r2SCAN on HSE06 geometries gives B on Ga's site next to interstitial N in wurtzite GaN [P63mc] (charge 0, spin 1/2, about Cs symmetry, nucleus: Ga with 4 N at 1.94 to 1.97 Å, 4.28 Å from the atom with the most spin, mean of 2 alike) a CQ(⁶⁹Ga) of 5.12 MHz and a spin-up minus spin-down electron count in the atom's Voronoi cell of 0.004 electrons.